DFT results

LaPbO₂Br (space group I4mm, no. 107); MACE-MPA-0 (machine-learned potential); minimum optical phonon frequency ω_min at the Γ point (imaginary modes negative): 63.42 cm⁻¹
CsIO₃ (space group R3m, no. 160), in the unit cell of RbIO₃; PBEsol; minimum optical phonon frequency ω_min at the Γ point (imaginary modes negative): 95.58 cm⁻¹
Al₃PAs₂ (space group Imm2, no. 44), (001) in-plane biaxial strain of -3%; PBEsol; minimum optical phonon frequency ω_min at the Γ point (imaginary modes negative): 84.43 cm⁻¹; average κ_L at 300 K: 42.21 W m-1 K-1; direction-averaged lattice contribution to the thermal conductivity at 300 K with every element isotopically pure: 42.21 W m-1 K-1
Pb3SiGe4 (space group Amm2); PET-MAD-S 1.6 (machine-learned potential) (remark: metallic, and in good metals electrons carry most of the heat; the lattice part leaves out scattering by electrons, so may be too high); minimum optical phonon frequency ω_min at the Γ point (imaginary modes negative): 28.73 cm⁻¹; average κ_L at 300 K: 6.814 W m-1 K-1; direction-averaged lattice contribution to the thermal conductivity at 300 K with every element isotopically pure: 6.977 W m-1 K-1